At the GGA-PBEsol level, the (010) surface of Fr2Zn2Te3 in C2/m (11.2 Å film) (remark: doubtful: the cell's symmetry or starting geometry may have kept it from a lower structure) shows a CBM depth below vacuum of 2.59 eV.
At the GGA-PBEsol level, the neutral N vacancy (V_N) in LaZnAsN in P6_3mc (32-atom supercell) shows a mean density of states in a window of roughly ±0.4 eV centred on EF of 0.622 states/eV per atom.
According to HSE, a (110)-oriented film of TiV2Mo (~9 Å thick) has a work function φ of 4.66 eV.
According to PET-OMat-S (machine-learned potential), the (11-20) surface of MoRu2Co in P-6m2 (5.4 Å thick film) has a surface formation energy of 2.57 J/m².
At the HSE level, the (100) surface of Ag2Cu7 in C2/m (20.8 Å thick film) shows a work function φ of 4.25 eV.
At the HSE level, a Mo atom occupying a Hf lattice site (Mo_Hf) (site 4 of 4) in Hf4Ti3CN6 in R3m (8.33% Mo substitution) shows a mean density of states in a window of roughly ±0.4 eV centred on EF of 0.257 states/eV per atom.
At the r²SCAN+D3(BJ)-ATM level, the (100) surface of ordered GaAs0.8Sb0.2 in I-4 (4.5 Å thick film) (remark: doubtful: it includes the strain energy of another functional's geometry) shows a surface formation energy of 1.24 J/m².
At the MACE-MPA-0 (machine-learned potential) level, Ag7PdAl in Imm2 shows a vt (polycrystal) of 1.688 km/s and an elastic-constant Debye temperature TD of 218.6 K.
At the GGA-PBEsol level, a neutral Si vacancy (site 1 of 7) in Ge2Si7C in R3m (30-atom cell, from the pure elements) (remark: doubtful: it relaxed to a cell whose proportions differ from the given one's by over 8%) shows a formation enthalpy of 2.45 eV.
According to PET-OMat-S (machine-learned potential), Ni substituting for Al in AuAl in I4/mcm (1 in 16) has an energy of substitution of 1.17 eV.
According to r²SCAN, a (010) film of Li2PbO3 (about 14 Å thick, with Cr for the outermost Pb) has a calculated min. direct gap of 1.835 eV.
At the LDA level, a neutral Sb vacancy (site 2 of 2) in a sheet of Sb2S3 (30-atom cell, S-rich) (remark: doubtful: it includes the strain energy of another functional's geometry) shows a formation enthalpy of 1.83 eV.
At the MACE-MPA-0 (machine-learned potential) level, a Sb atom occupying a Ca lattice site (Sb_Ca) in K2CaHfSe4 in P2/m (substitution level 1/4) shows an energy of substitution of 3.73 eV.
At the PET-MAD-S 1.6 (machine-learned potential) level, K2Zn2ScInCl12 in C2 shows a GH of 9.42 GPa, a polycrystalline Young's modulus (Hill) of 24.41 GPa, a maximum phonon frequency at Γ (simulation cell) of 310.5 cm^-1, a ΔE_mix vs. P312 KZnInCl6 and P312 KZnScCl6 of 0.440 meV per atom, a ν (Hill average) of 0.295 and a vL (polycrystal) of 3.510 km/s.
At the LDA level, a sheet of Hf5S5Se3Te2 in Cm (2 layers) (remark: doubtful) shows an ionization potential of 5.16 eV.
According to rSCAN, Sr2CaMgCl8 in Immm has a harmonic mean of the directional hole effective masses of 2.338 m_0.